Calculations on Rb2Mn3Br8 [R-3m] with r²SCAN+U+rVV10 yield a magnetization of 0.41 T.

Calculations on Ba₂AgO₂Cl [R3̄m, #166] with r²SCAN+rVV10 yield an Ag–O nearest-neighbor distance of 2.02 Å, a Ba–O nearest-neighbor distance of 2.54 Å and a Ba–Cl nearest-neighbor distance of 3.30 Å.

Calculations on Pt₉ZnIn₂ [P4/mmm, #123] with r2SCAN yield a bare intraband plasma frequency ħω_p of 4.98 eV, a minimum principal-axis bare plasma energy ħω_p,min of 4.46 eV, a lowest bulk plasmon energy of 23.03 eV, a total solar absorptance of an opaque surface of 36 %, a visible light transmittance of a 10 nm film of 13 % and an energy width ΔE of the hyperbolic window of 0.00 eV.

With r²SCAN+rVV10, we obtain for ZnBeTe₂ [I4̄2d, #122] an energy spacing of the two uppermost valence bands of 0.00 eV.

Calculations on Ti₃TaNb [C2/m, #12] with r2SCAN yield a second-order elastic constant C44 of 39.0 GPa, a second-order elastic constant C55 of 37.5 GPa, a second-order elastic constant C66 of 55.1 GPa, a second-order elastic constant C15 of 1.1 GPa, a second-order elastic constant C25 of 16.3 GPa and a second-order elastic constant C35 of 3.9 GPa.

With r2SCAN, we obtain for Sr₂MgRh₄Sb₃ [P4̄m2, #115] (remark: metallic, and in good metals electrons carry most of the heat) a Pugh's ductility index (B/G) of 3.08, a speed of sound (longitudinal) of 4.36 km/s, a speed of sound (transverse waves) of 2.08 km/s, a vm of 2.34 km/s, a Debye temperature of 250 K and an amorphous limit of the lattice thermal conductivity of 0.61 W/m·K.

Calculations on LaAg₈Sn₃ [P3m1, #156] with r2SCAN yield a R(450 nm) of 69 %, a R(550 nm) of 70 %, a R(633 nm) of 74 % and a R(650 nm) of 74 %.

Calculations on Y3Rh2AuZn3 [P-62m] with r2SCAN yield a ħω_p of 3.55 eV, a square root of the mean-square Fermi velocity of 4.72 ×10⁵ m/s, a ρ0λ product of 20.5 ×10⁻¹⁶ Ω m², a minimum plasma frequency of 2.78 eV, a max. plasma freq. of 4.72 eV and a resistivity–mean free path product along the best axis of 11.1 ×10⁻¹⁶ Ω m².